DFT-HSE06 run on InGa₅Sb₆ (P3m1), neutral In-on-Ga antisite defect (In_Ga) (site 1 of 5), 48 atoms per supercell finished: theoretical largest eigenvalue gap in the neighborhood of the Fermi level = 0.466 eV, theoretical ε(lowest unoccupied) − ε(highest occupied) = 0.466 eV
DFT (LDA) run on Hf₃TiO₈ (P-43m), neutral interstitial Hf (Hfᵢ), 24 atoms per supercell finished: theoretical largest eigenvalue gap in the neighborhood of the Fermi level = 2.537 eV, theoretical ε(lowest unoccupied) − ε(highest occupied) = 0.580 eV
sX-LDA run on tetragonal scheelite bismuth vanadate (I4₁/a), Ag at the Bi position (Ag_Bi), 1/4 substitution finished: theoretical largest eigenvalue gap in the neighborhood of the Fermi level = 2.583 eV, theoretical ε(lowest unoccupied) − ε(highest occupied) = 0.727 eV
DFT-HSE06 run on In₈PAs₇ (Pmm2), C at the As position (C_As) (site 5 of 5), 1/14 substitution finished: theoretical largest eigenvalue gap in the neighborhood of the Fermi level = 0.443 eV, theoretical ε(lowest unoccupied) − ε(highest occupied) = 0.000 eV
r2SCAN+rVV10 run on BiIn₃Sb₂Te₉ (P1), neutral Te-site vacancy (V_Te) (site 3 of 9), 30 atoms per supercell finished: theoretical largest eigenvalue gap in the neighborhood of the Fermi level = 0.228 eV, theoretical ε(lowest unoccupied) − ε(highest occupied) = 0.000 eV
DD-r2SCANH run on tetragonal perovskite strontium hafnate finished: theoretical largest eigenvalue gap in the neighborhood of the Fermi level = 6.826 eV, theoretical ε(lowest unoccupied) − ε(highest occupied) = 6.826 eV [measured: SrHfO3 (cubic perovskite, Pm-3m): band gap 6.1 eV]
DFT (LDA) run on Zn₃Al₂Sn₃N₈ (P-4), neutral Sn-site vacancy (V_Sn) (site 2 of 2), 32 atoms per supercell finished: theoretical largest eigenvalue gap in the neighborhood of the Fermi level = 0.783 eV, theoretical ε(lowest unoccupied) − ε(highest occupied) = 0.000 eV
vdW-DF3-opt2 run on HgZn₃Te₄ (Pmn2₁), Ga at the Hg position (Ga_Hg), 1/4 substitution finished: theoretical largest eigenvalue gap in the neighborhood of the Fermi level = 0.412 eV, theoretical ε(lowest unoccupied) − ε(highest occupied) = 0.000 eV
MS-PBEl run on In₂Al₃P₂As₃ (Imm2), neutral As-on-P antisite defect (As_P) (next to 4 Al), 30 atoms per supercell finished: theoretical largest eigenvalue gap in the neighborhood of the Fermi level = 1.376 eV, theoretical ε(lowest unoccupied) − ε(highest occupied) = 1.376 eV
GW (G₀W₀@PBE) run on In₂GaAl₅N₈ (Cm), Y at the In position (Y_In) (site 1 of 2), 1/4 substitution finished: theoretical largest eigenvalue gap in the neighborhood of the Fermi level = 3.197 eV, theoretical ε(lowest unoccupied) − ε(highest occupied) = 3.197 eV
DFT-HSE06 run on RbKPtTe2 (Imm2), neutral Pt vacancy, 40-atom cell finished: theoretical largest eigenvalue gap in the neighborhood of the Fermi level = 0.893 eV, total spin magnetic moment of the cell = 2 Bohr magnetons, largest on-site spin moment = 0.270 Bohr magnetons
HSE06+D3(BJ) run on I (iodine) (Cmcm) finished: theoretical largest eigenvalue gap in the neighborhood of the Fermi level = 2.071 eV, theoretical ε(lowest unoccupied) − ε(highest occupied) = 2.071 eV [measured: I (Cmce): band gap 1.25 eV (bulk crystalline iodine)]